DFT results

Ag in Fm-3m, F trapped at a vacancy
functional: PBEsol on rescaled r²SCAN geometries
remark: not checked against measurements; it has a very soft mode at the vacancy, so its vibrations are rough
log₁₀ cv for 50% F trapping at 100 °C (cv in vacancies per host atom): -24.3
log₁₀ cv for 50% F trapping at 400 °C (cv in vacancies per host atom): -14.6
log₁₀ cv for 50% F trapping at 800 °C (cv in vacancies per host atom): -10.1

bond scission of adsorbed Al(CH3)3Cl that gives Al(CH3)3* and Cl* on tungsten (110)
functional: harmonic transition-state theory on rev-vdW-DF2
remark: this method missed its lab check on barriers; a bond is so stretched that an adsorbate may be little more than its pieces; the barrier may be far too high, as the path may not begin at the reactant's lowest pose; further bonds break past the saddle
log₁₀ of the forward rate constant kf (s⁻¹) at 200 °C: -1.3
log₁₀ of the forward rate constant kf (s⁻¹) at 300 °C: 1.4
log₁₀ of the forward rate constant kf (s⁻¹) at 400 °C: 3.4

AlMe2(OiPr) adsorbed on bare CoSi2(111), ending in a Si-Co-Si trilayer, coverage 0.91 per nm², intact
functional: vdW-DF2
remark: not checked against measurements; counts from the monomer, though the vapour can be largely dimers; at best metastable, as a reacted form is lower in r2SCAN+rVV10
adsorption energy (negative if bound): -1.26 eV

tetragonal (P42/nmc) Hf0.5Zr0.5O2 with Ca on 3.12% of the cation sites and compensating vacancies on 1.56% of the O sites, clamped to the polar phase's (001) plane at -2% biaxial strain, in its own lowest orientation, one quasi-random Zr16Hf15CaO63 cell
functional: r²SCAN+rVV10
remark: not checked against measurements
direction-averaged optical permittivity: 4.88